Simulation summary

Calculations on the oxidation of the Ge–Si bond in Ge(SiH₃)(OH)₂-SiH₃ (a cluster model of SiGe) by aqueous H₂O₂ in the presence of F⁻ (3 more explicit waters, c(etchant) = 1 mol/L, etchant preassembled, oxidation in multiple steps) with PBE0-D3(BJ)/SMD//B3LYP-D4 (remark: this method missed its lab check) yield a Gibbs energy of the reactant complex relative to the separated reactants (25 °C) of 10.0 kJ/mol, a Gibbs energy of the first intermediate relative to the separated reactants (with the bond whole, 25 °C) of 6.7 kJ/mol, a Gibbs energy of the second transition state relative to the separated reactants (Si-O forms, Ge-Si breaks and H transfer, 25 °C) of 48.3 kJ/mol, a Gibbs energy of the second intermediate relative to the separated reactants (with the bond broken and nothing in its place, 25 °C) of 16.6 kJ/mol, a Gibbs energy of the third transition state relative to the separated reactants (Si-F breaks, 25 °C) of 67.1 kJ/mol and a Gibbs energy of the third intermediate relative to the separated reactants (with the bond broken and nothing in its place, 25 °C) of 42.3 kJ/mol.